Computed values

compound; space group; theory; C44 [GPa]; C55 [GPa]; C66 [GPa]
Co₄Ni; Immm, orthorhombic; r2SCAN meta-GGA; 152; 38.7; 147